amorphous Al2O3 with 7.2 OH per nm², H2 adsorbed on a full inhibitor layer of hexamethyldisilazane (bound by SiMe3(NHSiMe3) + H* → SiC3H9* + SiC3H11N; 2.7 per nm²), 1.11 nm² cell, gas at 10 Pa / transition-state theory on rev-vdW-DF2//r2SCAN+rVV10 (remark: r2SCAN+rVV10 missed its lab check on layers' densities and losses; one patch of a glass that a learned potential made; the slab has a lower form) / log10 of the equilibrium fractional coverage of the molecular (non-dissociated) precursor state at 250 °C, ignoring its reactions -8.2
dried amorphous SiO₂ surface exposing strained Si sites (free OH density 1.4 nm⁻²), MoO2Cl2 adsorbed on a full inhibitor layer of aniline (bound by aniline → C6H6N* + H*; 1.4 per nm²), less one molecule per cell,, surface cell area 1.45 nm², p = 10 Pa / transition-state theory on rev-vdW-DF2//r2SCAN+rVV10 (remark: not checked against measurements; one patch of a glass that a learned potential made; the slab has a lower form; with estimated vibrations) / log10 of the equilibrium fractional coverage of the molecular (non-dissociated) precursor state at 400 °C, ignoring its reactions -8.9
bare TiN(100) surface, MoCl5 adsorbed on a full inhibitor layer of pivalic acid (bound by tBuCOOH → C5H9O2* + ½ H2; 3.9 per nm²), less one molecule per cell,, surface cell area 1.78 nm², p = 10 Pa / transition-state theory on r2SCAN+rVV10 (remark: not checked against measurements; each molecule is taken to wait as the bound ion; the adsorbed precursor is ionized, so this holds only at about one per cell; with estimated vibrations) / log10 of the equilibrium fractional coverage of the molecular (non-dissociated) precursor state at 400 °C, ignoring its reactions -0.8
clean Ru(0001), bis(ethylcyclopentadienyl)ruthenium adsorbed on a full inhibitor layer of methoxytrimethylsilane (bound by SiMe3(OMe) → SiC4H11O* + ½ H2; 2.5 per nm²), less one molecule per cell,, surface cell area 1.57 nm², p = 10 Pa / transition-state theory on optB88-vdW//r2SCAN+rVV10 (remark: not checked against measurements; with estimated vibrations) / log10 of the equilibrium fractional coverage of the molecular (non-dissociated) precursor state at 250 °C, ignoring its reactions -4.9
amorphous Si₃N₄ with surface densities of 4.3 NH₂ and 4.3 NH per nm², p-toluidine adsorbed, surface cell area 1.16 nm², p = 10 Pa / transition-state theory on r2SCAN+rVV10 (remark: not checked against measurements; one patch of a glass that a learned potential made; the slab has a lower form) / log10 of the equilibrium fractional coverage of the molecular (non-dissociated) precursor state at 250 °C, ignoring its reactions -6.0
clean Cu(111), tetrakis(tert-butoxo)hafnium adsorbed on a full inhibitor layer of ethanol (bound by EtOH → C2H5O* + ½ H2; 4.7 per nm²), surface cell area 1.48 nm², p = 10 Pa / transition-state theory on rev-vdW-DF2//r2SCAN+rVV10 (remark: not checked against measurements; the inhibitors move aside, over an unknown barrier; with estimated vibrations) / log10 of the equilibrium fractional coverage of the molecular (non-dissociated) precursor state at 250 °C, ignoring its reactions -10.9
bare Mo(110), tricarbonyl(trimethylenemethane)ruthenium adsorbed on a full inhibitor layer of acetic acid (bound by AcOH → C2H3O* + O* + ½ H2; 3.9 per nm²), 1.54 nm² cell, gas at 10 Pa / transition-state theory on r2SCAN+rVV10 (remark: not checked against measurements; the inhibitors move aside, over an unknown barrier; with estimated vibrations) / log10 of the equilibrium fractional coverage of the molecular (non-dissociated) precursor state at 250 °C, ignoring its reactions -9.5
clean W(110), MoOCl4 adsorbed on a full inhibitor layer of aniline (bound by aniline → C6H6N* + ½ H2; 2.0 per nm²), less one molecule per cell,, surface cell area 1.48 nm², p = 10 Pa / transition-state theory on optB88-vdW//r2SCAN+rVV10 (remark: not checked against measurements; with estimated vibrations) / log10 of the equilibrium fractional coverage of the molecular (non-dissociated) precursor state at 400 °C, ignoring its reactions 0.0
bare C54 TiSi₂(001) surface, HfCl4 adsorbed on a full inhibitor layer of 3-hexyne (bound by hexyne → C6H9* + H*; 2.6 per nm²), surface cell area 1.57 nm², p = 10 Pa / transition-state theory on optB88-vdW//r2SCAN+rVV10 (remark: not checked against measurements; the slab has a lower form; with estimated vibrations) / log10 of the equilibrium fractional coverage of the molecular (non-dissociated) precursor state at 250 °C, ignoring its reactions -8.2
a-HfO₂ with a surface OH coverage of 6.7 per nm², HfI4 adsorbed on a full inhibitor layer of butanethiol (bound by BuSH + OH* → C4H9S* + H2O; 3.3 per nm²), less one molecule per cell,, surface cell area 1.19 nm², p = 10 Pa / transition-state theory on optB88-vdW//r2SCAN+rVV10 (remark: not checked against measurements; one patch of a glass that a learned potential made; with estimated vibrations) / log10 of the equilibrium fractional coverage of the molecular (non-dissociated) precursor state at 250 °C, ignoring its reactions -0.1